DFT results

Crystal  Space group  Method  Result
LiNbRb2S4  Fddd, No. 70  r2SCAN+rVV10  magnitude of e²qQ/h at the Li site 0.030 MHz; highest pure quadrupole resonance frequency of lithium 0.017 MHz; zz component of the Nb electric-field-gradient tensor in its principal axis system -3.41 ×10²¹ V/m²; electric field gradient asymmetry η at the niobium nucleus 0.48; magnitude of e²qQ/h at the Nb site 26.4 MHz; highest pure quadrupole resonance frequency of niobium 4.31 MHz
CdCsF5Rb2  Immm, No. 71  r²SCAN  magnitude of e²qQ/h at the Rb site 15.5 MHz; highest pure quadrupole resonance frequency of rubidium 7.78 MHz; zz component of the Cd electric-field-gradient tensor in its principal axis system -1.90 ×10²¹ V/m²; electric field gradient asymmetry η at the cadmium nucleus 0.13
FeLaNi  Imma, No. 74  r²SCAN  magnitude of e²qQ/h at the Ni site 9.89 MHz; highest pure quadrupole resonance frequency of nickel 4.95 MHz; zz component of the Fe electric-field-gradient tensor in its principal axis system -6.54 ×10²¹ V/m²; electric field gradient asymmetry η at the iron nucleus 0.43
BaBiCu2Sb  P4/nmm, No. 129  r2SCAN+rVV10  magnitude of e²qQ/h at the Bi site 667 MHz; highest pure quadrupole resonance frequency of bismuth 111 MHz; zz component of the Sb electric-field-gradient tensor in its principal axis system 1.57 ×10²¹ V/m²; electric field gradient asymmetry η at the antimony nucleus 0.00; magnitude of e²qQ/h at the Sb site 20.7 MHz; highest pure quadrupole resonance frequency of antimony 6.20 MHz
Sr2CaGeN  P4/mmm  r2SCAN+rVV10  magnitude of e²qQ/h at the Ca site 11.7 MHz; highest pure quadrupole resonance frequency of calcium 2.50 MHz; zz component of the Ge electric-field-gradient tensor in its principal axis system 8.11 ×10²¹ V/m²; electric field gradient asymmetry η at the germanium nucleus 0.00; magnitude of e²qQ/h at the Ge site 38.4 MHz; highest pure quadrupole resonance frequency of germanium 6.40 MHz
K2SrZn2O4  C2/m  r²SCAN  magnitude of e²qQ/h at the Sr site 67.8 MHz; highest pure quadrupole resonance frequency of strontium 11.1 MHz; zz component of the Zn electric-field-gradient tensor in its principal axis system -11.8 ×10²¹ V/m²; electric field gradient asymmetry η at the zinc nucleus 0.28; magnitude of e²qQ/h at the Zn site 34.7 MHz; highest pure quadrupole resonance frequency of zinc 10.3 MHz
I3RhTe6  R-3c, No. 167  r2SCAN+rVV10  magnitude of e²qQ/h at the I site 611 MHz; highest pure quadrupole resonance frequency of iodine 181 MHz
Br2Cl4Rb2Te  I4/m, No. 87  r2SCAN+rVV10  magnitude of e²qQ/h at the Cl site 31.4 MHz; highest pure quadrupole resonance frequency of chlorine 15.7 MHz
KNa2RhH6  P-3m1  r²SCAN  magnitude of e²qQ/h at the H site 0.070 MHz; highest pure quadrupole resonance frequency of hydrogen 0.056 MHz
Br2I4PuRb2  C2/m, No. 12  r2SCAN+U  magnitude of e²qQ/h at the I site 281 MHz; highest pure quadrupole resonance frequency of iodine 82.1 MHz; zz component of the Br electric-field-gradient tensor in its principal axis system 8.82 ×10²¹ V/m²; electric field gradient asymmetry η at the bromine nucleus 0.04; magnitude of e²qQ/h at the Br site 65.9 MHz; highest pure quadrupole resonance frequency of bromine 32.9 MHz
Ba2CuP2Pd  P-6m2, No. 187  r²SCAN  magnitude of e²qQ/h at the Cu site 54.9 MHz; highest pure quadrupole resonance frequency of copper 27.4 MHz
GaIn12Sr2  P4/nbm, No. 125  r²SCAN  magnitude of e²qQ/h at the Ga site 5.21 MHz; highest pure quadrupole resonance frequency of gallium 2.60 MHz
AsKTe3Zn  P21/m, No. 11  r2SCAN+rVV10  magnitude of e²qQ/h at the Zn site 3.02 MHz; highest pure quadrupole resonance frequency of zinc 0.875 MHz; zz component of the As electric-field-gradient tensor in its principal axis system -5.96 ×10²¹ V/m²; electric field gradient asymmetry η at the arsenic nucleus 0.17; magnitude of e²qQ/h at the As site 44.8 MHz; highest pure quadrupole resonance frequency of arsenic 22.5 MHz
CoFeO6Sb  P-31c, No. 163  r2SCAN+U  magnitude of e²qQ/h at the O site 7.25 MHz; highest pure quadrupole resonance frequency of oxygen 2.16 MHz
BiCaF5  P21/c, No. 14  r²SCAN  magnitude of e²qQ/h at the Bi site 216 MHz; highest pure quadrupole resonance frequency of bismuth 35.6 MHz
Al3CaNi2  P6/mmm, No. 191  r²SCAN  magnitude of e²qQ/h at the Ni site 8.55 MHz; highest pure quadrupole resonance frequency of nickel 4.28 MHz; zz component of the Al electric-field-gradient tensor in its principal axis system 2.47 ×10²¹ V/m²; electric field gradient asymmetry η at the aluminum nucleus 0.83; magnitude of e²qQ/h at the Al site 8.74 MHz; highest pure quadrupole resonance frequency of aluminum 2.38 MHz